Simulation summary

PBEsol ΔSCF on r²SCAN+rVV10 geometries predicts that the bare m-HfO2(-111) surface (remark: its lab check passed, but had no case like this; its calibration, in a metal, may not carry over) has a bulk-like Hf 4f7/2 binding energy at about 4 Å depth (vacuum-level reference, calibrated using one measured line) of 21.24 eV.